Compound & Symmetry & Case & Method & Remark & Result \\
\hline
C7H13ClN2O5 & P21/c & +1.2% shear strain between [001] and [010] & rVV10 & doubtful: the cell may not be fully relaxed & maximum first-shell C–neighbour separation r$_{max}$ 1.160 Å \\
Mg$_6$STe$_5$ & No. 156 & - & hybrid DFT (HSE06) & - & strong-absorption onset (α = 10 μm⁻¹) 4.335 eV; reflectance at 589 nm 16.14 %; n(589 nm) 2.343; extinction coefficient k at 589 nm 0.000; n(193 nm) 2.175; extinction coefficient k at 193 nm 2.160 \\
Li$_2$NiIn & No. 216 & - & PET-OMat-S (machine-learned potential) & - & formation energy from the elements -0.23 eV atom⁻¹ \\
Zr$_3$TaAu$_8$ & No. 71 & - & SevenNet-0 (machine-learned potential) & - & formation energy from the elements -0.41 eV atom⁻¹ \\